First-principles data

| compound | space group | system | method | remark | result |
|---|---|---|---|---|---|
| amorphous InGaZnO_x (In/Ga/Zn molar ratio 3/2/1) | - | O atom (bonded to 2 In, 1 Ga and 1 Zn; 3.77 Å from the defect) at an O vacancy holding one H (charge +1; as H on metal; the missing O was bonded to 2 In and 2 Ga; nearest metals Ga at 2.1 Å, In at 2.2 Å, In at 2.2 Å, Ga at 2.4 Å and In at 3.5 Å) | LAK on r2SCAN geometries | such values missed their lab check; a learned potential made the glass | C_Q(¹⁷O) 1.93 MHz |
| non-crystalline In2O3 | - | O atom (bonded to 3 In; 2.59 Å from the defect) at interstitial H (charge -1; as a hydroxyl; nearest metals In at 2.6 Å, In at 2.7 Å, In at 2.7 Å, In at 2.8 Å and In at 2.9 Å) | r2SCAN | not checked against measurements; a learned potential made the glass; it may ionize in a larger cell; metals trap two of the electrons, and in HSE06 such forms are almost never as stable as charge +1; without the cell's charged background, about 0.2 eV higher per unit of positive charge; with the core hole its sign may differ | O 1s binding energy shift in the initial-state approximation, relative to the O mean in the pristine film 0.32 eV; initial-state chemical shift of the O 1s XPS binding energy from the same atom's defect-free value 0.27 eV |
| BN | F-43m | interstitial Si, neutral, 1e20 defects/cm³, 300 K, relaxation-time approximation | HSE06 (partly with r2SCAN force constants) + T-matrix and Boltzmann transport | the same calculation in r2SCAN missed its lab check; from a small supercell, whose images affect the defect strongly | vibrational frequency below which modes carry 50% of the phonon heat flux 8.7 THz; phonon MFP at 50% thermal conductivity accumulation 91 nm |
| bare Mo(110) | - | reaction MoO2Cl2 → MoO2Cl* + Cl* at a full inhibitor layer of trimethoxy(propyl)silane (bound by Si(nPr)(OMe)3 → SiC5H13O2* + CH2O* + ½ H2; 2.0 per nm²), 1.54 nm² cell, gas at 10 Pa | transition-state theory on optB88-vdW//r2SCAN+rVV10 | not checked against measurements; from a constrained structure, not a true saddle; the adsorbed precursor is ionized, so this holds only at about one per cell; the inhibitors move aside, over an unknown barrier; the top may be a constrained point on the way into the layer; with estimated vibrations | log10 of the rate constant from the adsorbed state in s⁻¹ at 400 °C 7.1 |